Computed values

PBEsol gives the (100) surface plane of Sc5SiSe4 [I4/m, tetragonal] (12.8 Å slab) a work function of 3.16 eV.
SG4 gives the (001) surface plane of Ta10Nb [C2/m, monoclinic] (21.3 Å slab) a work function of 3.70 eV.
r2SCAN+rVV10 predicts that the (11-20) surface plane of CoNiCu3 [R3m, rhombohedral] (5.0 Å slab) has a work function of 4.44 eV.
r2SCAN+SOC predicts that the (100) surface plane of BaPtGe3 [I4mm, tetragonal] (9.1 Å slab) has a work function of 3.77 eV.